| Compound | Space group | Method | Largest local spin moment inside an integration sphere [μB] |
|---|---|---|---|
| BaSrNiWO6 | F-43m | r²SCAN+U | 1.72 |